- Pbcn Hf0.5Zr0.5O2 (001) slab in vacuum (6 cation layers), Miller indices referred to a 5.0 × 5.7 × 5.2 Å cell, alternating Hf and Zr planes, 1 H2O adsorbed per 28 Å² cell on each surface: one-shot HSE06 on r2SCAN+rVV10 orbitals and geometries (remark: the same calculation in r2SCAN+rVV10 missed its lab check) surface energy (mean of both faces, relative to the crystal and free H2O at 0 K) 0.66 J/m2, energy change from the bare film (per H2O taken up, negative if favorable) -1.623 eV